At the HSE06 hybrid DFT level, the point defect Ni_{Pd} (next to 1 In, 6 Pd and 7 Ti) in InPd3Ti2 in P-3m1, no. 164 (on 1 of 18 sublattice sites) shows a ΔE_sub of 0.51 eV.
At the DFT (PBEsol) level, Ga6PNAs3Sb in Pm, no. 6 shows a bulk modulus K of 74 GPa.
At the OFR2 level, Ru2CoNiAl4 in P4/mmm shows an electronic density of states near the Fermi level (within about 0.4 eV) of 0.290 states/eV per atom.
According to HSE06 hybrid DFT, the point defect v_{Cu}^× (site 3 of 4) in Cu9Pd2Pt in P4/mmm, no. 123 (simulation box of 48 atoms) has an electronic density of states near the Fermi level (within about 0.4 eV) of 0.246 states/eV per atom.